Calculated properties

r²SCAN gives trigonal YNi3As2 in P-3m1 a Ni–As nearest-neighbor distance of 2.33 angstrom, a dNN(Ni–Ni) of 2.52 angstrom and an Y–As nearest-neighbor distance of 2.94 angstrom.
r2SCAN+U predicts that rhombohedral NiIn2GeO6 in R3 has a Ge–O nearest-neighbor distance of 1.88 angstrom, a Ni–O nearest-neighbor distance of 2.03 angstrom and an In–O nearest-neighbor distance of 2.10 angstrom.
r²SCAN gives Sr8Pd5Pt in I-4 a Sr–Pt nearest-neighbor distance of 3.05 angstrom and a Sr–Pd nearest-neighbor distance of 3.06 angstrom.
r²SCAN gives tetragonal Ni9AlAs2 in P4/mmm a Ni–As nearest-neighbor distance of 2.46 angstrom, a dNN(Ni–Ni) of 2.48 angstrom and a Ni–Al nearest-neighbor distance of 2.50 angstrom.
r²SCAN predicts that orthorhombic Co4Pd2Pt in Cmmm has a dNN(Co–Co) of 2.45 angstrom, a Co–Pd nearest-neighbor distance of 2.62 angstrom and a dNN(Pt–Pt) of 2.64 angstrom.
r²SCAN predicts that tetragonal Ti2MnRh9 in P4/mmm has a Mn–Rh nearest-neighbor distance of 2.69 angstrom, a dNN(Rh–Rh) of 2.69 angstrom and a Ti–Rh nearest-neighbor distance of 2.70 angstrom.
r²SCAN gives La2IrO5 in I4/m an Ir–O nearest-neighbor distance of 1.92 angstrom and a La–O nearest-neighbor distance of 2.40 angstrom.
r2SCAN+rVV10 gives monoclinic K5As4 in C2/m a dNN(As–As) of 2.41 angstrom and a K–As nearest-neighbor distance of 3.39 angstrom.
r²SCAN gives monoclinic Sc6Si2SbSe3 in C2/m a Sc–Si nearest-neighbor distance of 2.67 angstrom, a Sc–Se nearest-neighbor distance of 2.73 angstrom and a Sc–Sb nearest-neighbor distance of 2.83 angstrom.
r2SCAN+rVV10 gives monoclinic Y(OH)2Cl in P2_1/m an O–H nearest-neighbor distance of 0.97 angstrom, an Y–O nearest-neighbor distance of 2.32 angstrom and a H–Cl nearest-neighbor distance of 2.45 angstrom.
r2SCAN+U predicts that triclinic MgCr2Sb2(PO4)4 in P-1 has a P–O nearest-neighbor distance of 1.49 angstrom, a Cr–O nearest-neighbor distance of 1.98 angstrom, a Sb–O nearest-neighbor distance of 2.00 angstrom and a Mg–O nearest-neighbor distance of 2.03 angstrom.
r²SCAN predicts that tetragonal CaYPd5P2 in P4/mmm has a dNN(P–P) of 2.22 angstrom, a Pd–P nearest-neighbor distance of 2.38 angstrom, a Ca–Pd nearest-neighbor distance of 2.93 angstrom and an Y–Pd nearest-neighbor distance of 3.07 angstrom.
r²SCAN gives trigonal Cs3Ta5O14 in P31m a Ta–O nearest-neighbor distance of 1.75 angstrom and a Cs–O nearest-neighbor distance of 3.11 angstrom.
r²SCAN gives monoclinic LaPd3Ga9 in C2/m a Pd–Ga nearest-neighbor distance of 2.62 angstrom, a dNN(Ga–Ga) of 2.63 angstrom and a La–Ga nearest-neighbor distance of 3.18 angstrom.
r2SCAN+rVV10 gives triclinic C18H14ClNO4 in P-1 a H–O nearest-neighbor distance of 0.97 angstrom, a C–H nearest-neighbor distance of 1.08 angstrom, a C–O nearest-neighbor distance of 1.20 angstrom, a dNN(C–C) of 1.38 angstrom, a C–N nearest-neighbor distance of 1.40 angstrom and a C–Cl nearest-neighbor distance of 1.84 angstrom.
r²SCAN predicts that tetragonal Mn2NbGa in P4/mmm has a Mn–Ga nearest-neighbor distance of 2.70 angstrom and a Mn–Nb nearest-neighbor distance of 2.73 angstrom.
r²SCAN predicts that monoclinic Na2CeInS4 in P2/m has an In–S nearest-neighbor distance of 2.70 angstrom, a Ce–S nearest-neighbor distance of 2.82 angstrom and a Na–S nearest-neighbor distance of 2.86 angstrom.
r²SCAN predicts that hexagonal CeMgPd in P-62m has a Mg–Pd nearest-neighbor distance of 2.73 angstrom and a Ce–Pd nearest-neighbor distance of 3.08 angstrom.
r2SCAN+rVV10 predicts that cubic Sr6Bi2NS in Fm-3m has a Sr–N nearest-neighbor distance of 2.55 angstrom, a Sr–S nearest-neighbor distance of 2.86 angstrom and a Sr–Bi nearest-neighbor distance of 3.83 angstrom.
r2SCAN+rVV10 predicts that tetragonal Rb2TaBr5Cl in I4mm has a Ta–Cl nearest-neighbor distance of 2.36 angstrom, a Ta–Br nearest-neighbor distance of 2.52 angstrom and a Rb–Br nearest-neighbor distance of 3.64 angstrom.
r²SCAN predicts that orthorhombic SbAs3 in Pmm2 has a dNN(As–As) of 2.51 angstrom and a Sb–As nearest-neighbor distance of 2.64 angstrom.
r²SCAN predicts that La2Ni2Pd5In in P4/mbm has a Ni–Pd nearest-neighbor distance of 2.60 angstrom, a La–Ni nearest-neighbor distance of 2.67 angstrom and a Pd–In nearest-neighbor distance of 2.89 angstrom.
r²SCAN predicts that orthorhombic TiAu6Al2 in Fmmm has a dNN(Au–Au) of 2.73 angstrom, an Au–Al nearest-neighbor distance of 2.74 angstrom and a Ti–Au nearest-neighbor distance of 2.77 angstrom.
r2SCAN+rVV10 gives Na3La2UTe6 in C2/m a U–Te nearest-neighbor distance of 3.18 angstrom, a La–Te nearest-neighbor distance of 3.22 angstrom and a Na–Te nearest-neighbor distance of 3.24 angstrom.